We ran r²SCAN+rVV10 on Fr2YbAgCl6 [Fm-3m] and found that its n-type DOS effective mass is 5.6 m0, its effective density of states for electrons at T = 300 K is 3.3e+20 cm⁻³, its energy offset of the next same-spin conduction band is 4.11 eV, its m$_{h}$* is 1.1 m0, its valence-band density-of-states effective mass is 5.8 m0 and its valence band effective density of states N$_{v}$ at 300 K is 3.5e+20 cm⁻³.

We ran r2SCAN on Pt$_{3}$YSb [I4mm] and found that its imaginary part of the interband dielectric function at 3 eV is 14 and its imaginary part of the interband dielectric function at 5 eV is 7.1.

When AlMnRbTe$_{3}$ [Cmcm] is calculated with HSE06, the computed direct band gap is 1.32 eV and the bandgap calculated with spin–orbit coupling (SOC) is 1.28 eV.

When SrLaAgSeS2 [Cmcm] is calculated with r²SCAN+rVV10, the splitting of the top two valence bands is 0.00 eV.